DFT results

| crystal | symmetry | system | method | remark | result |
|---|---|---|---|---|---|
| (10-12)[1-210] symmetric tilt grain boundary in hcp Ru | - | bicrystal model of 32 sites under tension normal to the boundary plane, in-plane strain held at zero, 0 K, min. width 2.7 Å, boundary-to-boundary distance 13 Å, 450 eV basis cutoff | GGA-PBEsol | not checked against measurements; usually a few % past an instability | theoretical strength σ_th (maximum normal stress in tension) 40.6 GPa |
| iridium (Ir) | Fm-3m | F_i center, lowest-energy site, F coordinated by 4 Ir, F from HF with H2 released | r2SCAN meta-GGA | not checked against measurements | dissolution energy neglecting zero-point vibrations 6.88 eV; heat of solution with zero-point correction 6.86 eV |
| BH2Br/Mo(321) adsorption system | - | - | rev-vdW-DF2 | some starts fell apart, so it may be short-lived | shortest adsorbate-to-substrate B–Mo bond distance 2.26 Å; shortest adsorbate-to-substrate H–Mo bond distance 1.97 Å; shortest adsorbate-to-substrate Br–Mo bond distance 2.71 Å; boron–hydrogen bond length in the adsorbate 1.27 Å; boron–bromine bond length in the adsorbate 2.19 Å |
| gas-phase dissociation NBr2⁻ (in loosely held pieces) → NBr⁻ (as loosely held pieces) + Br | - | - | ωB97M-V//ωB97X-D3(BJ) | not checked against measurements | dissociation energy at 0 K 2.55 eV |
| 180° domain wall on the (10-10) plane in wurtzite GaN | - | IDB*, zigzag orientation, biaxial strain ε = -1% in the plane normal to [0001] | r2SCAN+rVV10 | not checked against measurements | areal energy density of the domain wall 363 mJ/m²; domain-wall motion barrier per unit wall area 604.3 mJ/m²; lattice depinning field of the domain wall moving as a whole, 0 K 30 MV/cm; polarization change across the domain wall 276.6 μC/cm² |
| substitutional P on the S site in freestanding 1T-ZrS2 monolayer | - | - | r2SCAN+rVV10+SOC | such values missed their lab check | (+2/+1) thermodynamic transition level above the valence band edge 0.08 eV; (+2/+1) thermodynamic transition level below the conduction band edge 1.41 eV; (+2/+1) charge transition level relative to the vacuum level -6.67 eV; (+1/−1) thermodynamic transition level above the valence band edge 0.49 eV; (+1/−1) thermodynamic transition level below the conduction band edge 1.00 eV; (+1/-1) charge transition level relative to the vacuum level -6.27 eV |
| amorphous HfO2 with 6.7 OH/nm² | - | reaction O-H* + HfCp(NMe2)3 → O-Hf(C5H5)(NMe2)2* + HNMe2 (HfCp(NMe2)3 = (cyclopentadienyl)tris(dimethylamido)hafnium) at a full inhibitor layer of isopropanol (bound by iPrOH + OH* → C3H7O* + H2O; 5.0 per nm²), in-plane cell area 1.19 nm², pressure of the gas 10 Pa | transition-state theory on HSE06-D3(BJ)//r2SCAN+rVV10 | not checked against measurements; a surface atom is drawn up, over an unknown barrier; from a constrained structure, not a true saddle; one patch of a glass that a learned potential made; the final products' energy is unknown; with estimated vibrations | lg(r_net / s⁻¹) per site, competing pathways excluded, T = 150 °C -76.8; lg(r_net / s⁻¹) per site, competing pathways excluded, T = 250 °C -63.5; lg(r_net / s⁻¹) per site, competing pathways excluded, T = 350 °C -54.5 |
| the aqueous cleavage of the Si-C bond of Si(OSiH3)2(OH)-CH3 (a cluster model of a low-k organosilicate) by HF2⁻ | - | 3 further explicit waters, etchant at 1 mol/L, associative path | PBE0-D3(BJ)/SMD//B3LYP-D4 | this method missed its lab check | largest free energy barrier at 25 °C measured from the reactants or any preceding minimum 164.8 kJ/mol; decadic logarithm of the Eyring–Polanyi rate per bond in s⁻¹ at 25 °C with etchant at 1 mol dm⁻³ -16.1 |
| beta-silicon nitride | - | Hf_Si center, charge -1, spin 1/2, about Cs symmetry, nucleus: Si with 4 N at 1.68 to 1.78 Å, 2.9 Å from the atom with the most spin, mean of 2 alike | PBEsol on HSE06 geometries | the isotropic part lacks core polarization | isotropic ²⁹Si hyperfine parameter A_iso -4.67 MHz; anisotropic ²⁹Si hyperfine constant b (A∥ = a + 2b) -6.87 MHz |
| monoclinic zirconia | P21/c | Te_O center, O site with Zr coordination number 3 and average bond distance 2.09 Å, supercell moment 0 μB for charge 0, 1 μB for charge -1 | DD-r2SCAN + one-dimensional multiphonon theory with HSE06 coupling | from an extrapolated curve; near or past the s-wave limit, so it only shows fast capture; such values missed their lab check badly, and real capture can be far faster | direct MPE electron capture cross section at 300 K (initial charge 0) 8.5e-14 cm² |
| Si(100)(2×1) with two H atoms per dimer (one on each Si) | - | etch step F2(g) → F (on a further Si) + F (on a further Si), with the surface's Si-Si parted (the first reaction of F2 near the C-Si dimer bond of (*Si)2(*SiH)CH; C in place of the reacting Si atom), supercell cross-section 1.18 nm² | HSE06-D3(BJ)//r2SCAN+rVV10 | not checked against measurements | E(product) − E(separated reactants) -7.66 eV |
| Rb–Tl pair (neutral atoms, isolated) | - | lowest electronic state found, relative to the separated-atom limit | scalar-relativistic MP2 | not checked against measurements; lacks spin-orbit coupling, which matters here | V(r = 1.8 Å) 13.82 eV; V(r = 2 Å) 7.134 eV; V(r = 2.2 Å) 3.618 eV; V(r = 2.4 Å) 1.741 eV; V(r = 2.6 Å) 0.762 eV; V(r = 2.8 Å) 0.287 eV |
| Ni(CH3NC(CH3)NCH2) fragment adsorbed on the (110) surface of NiAl terminated by both aluminum and nickel | - | - | rev-vdW-DF2 | - | nickel–nitrogen bond length in the adsorbate 1.87 Å |
| amorphous InGaZnO4 (cooled at 270 K/ps) | - | O atom (bonded to 1 Ga and 2 Zn; 3.74 Å from the defect) at interstitial H (charge -1; as a hydroxyl; nearest metals Ga at 2.3 Å, Ga at 2.6 Å, In at 2.9 Å, Ga at 2.9 Å and Zn at 3.0 Å) | r2SCAN meta-GGA | not checked against measurements; a learned potential made the glass; metals trap two of the electrons, and in HSE06 such forms are almost never as stable as charge +1; includes a lasting rearrangement of the glass; without the cell's charged background, about 0.2 eV higher per unit of positive charge; with the core hole its sign may differ | ΔE_B(O 1s, initial state) with respect to the pristine-film O average -0.51 eV; O 1s binding energy shift in the initial-state approximation, relative to the same atom without the defect -0.19 eV |
| substitutional F at the O site in a-InGaZnO with In:Ga:Zn = 2:1:3 | - | O site originally coordinated by two Zn (1.94, 1.97 Å) and two In (2.12, 2.27 Å), Fermi level at the CBM, relative to ½F2 and ½O2 | HISS | a learned potential made the glass; not checked against measurements; one site in one model; the ion has left its site, so it's more like an interstitial near a neutral vacancy | ΔE_f (charge -1) -0.09 eV |
| amorphous In-Ga-Zn oxide (In:Ga:Zn = 3:1:1) | - | In atom (bonded to 6 O at 2.08 to 2.27 Å), defect-free, quenched sample 1 | r2SCAN meta-GGA | such values missed their lab check, which had only other elements; a learned potential made the glass | ¹¹⁵In quadrupolar coupling constant C_Q 102 MHz; η (EFG) 0.50 |